At the LDA level, AsSb3SeTe5 (Cm, monoclinic) shows a heat of formation of -0.03 eV/atom.
At the MACE-MPA-0 (machine-learned potential) level, zirconium hafnium nitride (ZrHfN2) (P4/mmm, tetragonal) (lattice fixed to that of ZrTiN2) shows an elastic tensor component C44 of 119.9 GPa, a Poisson's ratio (Voigt–Reuss–Hill average) of 0.320, a longitudinal acoustic velocity (polycrystalline average) of 7.431 km/s, a polycrystalline transverse sound velocity of 3.823 km/s and an elastic-constant Debye temperature TD of 571.0 K.
According to r²SCAN, PbHgSSe (P4/mmm) has an electronic density of states near the Fermi level (within about 0.2 eV) of 0.245 states/eV per atom and a mean Fermi velocity ⟨vF⟩ of 6.332 10⁵ m/s.
At the r²SCAN level, potassium copper arsenide (K3Cu3As2) (R-3m, rhombohedral) shows a reciprocal of the direction-averaged inverse hole effective mass of 0.907 mₑ.
According to PET-OMAD-S (machine-learned potential), BaSrTi2O6 (Fm-3m) (-1% uniaxial strain along [110]) has a volume per atom of 12.1 Å³ per atom.
According to r²SCAN, TaSTe (P-6m2, hexagonal) has an electronic density of states near the Fermi level (within about 0.2 eV) of 1.122 states/eV per atom.
At the GGA-PBEsol level, Li2PtPdZn4 (R-3m) shows a lowest zone-center optical phonon frequency (negative if imaginary) of 79.77 cm^-1.
At the LDA level, an ultrathin sheet of zirconium tin selenide (Zr2SnSe6) (remark: doubtful) shows a work function Φ of 5.88 eV.